Calculated properties

Within DFT-HSE06, antisite B on the N sublattice in zinc blende boron nitride (charge +3, spin 1/2, about C1 symmetry, nucleus: N with 4 B at 1.55 to 1.58 Å, 2.02 Å from the atom with the most spin) (remark: this charge is never the stable one) is found to have an atomic p spin population ρp (PAW sphere) of 0.077 electrons.

Within DFT-HSE06, the Cu–Ca complex (Cu_i–Ca_Al) in corundum (aluminum(III) oxide) (charge +1, spin 1/2, about C1 symmetry, nucleus: O with 1 Cu at 1.91 Å and 4 Al at 1.91 to 2.10 Å, 1.91 Å from the atom with the most spin) is found to have an atomic p spin population ρp (PAW sphere) of 0.066 electrons.

Within DFT-HSE06, a Mn-for-Ti substitution in tetragonal strontium titanium trioxide (I4/mcm) (charge -1, spin 2, about C1 symmetry, nucleus: O with 1 Ti at 1.93 Å, 1 Mn at 1.94 Å and 4 Sr at 2.71 to 2.79 Å, 1.94 Å from the atom with the most spin) (remark: some of the distortion may be the host's own) is found to have an atomic p spin population ρp (PAW sphere) of -0.002 electrons.

Within DFT-HSE06, the Ta–Sc complex (Ta_Hf–Sc_Hf) in orthorhombic hafnium(IV) oxide (Pca2_1) (charge +1, spin 1/2, about C1 symmetry, nucleus: O with 3 Hf at 2.01 to 2.23 Å, 2.57 Å from the atom with the most spin) (remark: the electron may be partly the host's own) is found to have an atomic p spin population ρp (PAW sphere) of 0.075 electrons.

The vacancy–Ga complex (V_O–Ga_Hf) in ordered Hf0.5Zr0.5O2 (Pc) (polar orthorhombic phase, Hf and Zr in alternate (001) planes, charge +2, spin 1/2, on the O site with 2 Hf and 1 Zr at a mean 2.11 Å, about C1 symmetry, nucleus: O with 2 Hf at 2.01 to 2.21 Å and 1 Zr at 2.15 Å, 2.7 Å from the atom with the most spin) was studied in DFT-HSE06, where its atomic p spin population ρp (PAW sphere) equals 0.033 electrons.

Within DFT-HSE06, S on O's site in β-Ga2O3 (C2/m) (charge +1, spin 1/2, on the O site with 3 Ga at a mean 1.91 Å, about C1 symmetry, nucleus: O with 3 Ga at 1.85 to 1.92 Å, 3.24 Å from the atom with the most spin) (remark: this charge is never the stable one) is found to have an atomic p spin population ρp (PAW sphere) of 0.023 electrons.